Simulation summary

crystal  system  functional  remark  ¹¹⁵In quadrupolar coupling constant C_Q [MHz]  quadrupolar asymmetry parameter ηQ
In-Zn-O in the amorphous phase (In:Zn at. ratio 5:1)  In atom (bonded to 6 O; 2.57 Å from the defect) at interstitial H (charge +1; as a hydroxyl; nearest metals Zn at 2.5 Å, In at 2.6 Å, In at 2.6 Å, In at 3.0 Å and Zn at 3.2 Å)  DFT-r2SCAN  such values missed their lab check, which had only other elements; a learned potential made the glass  228  0.56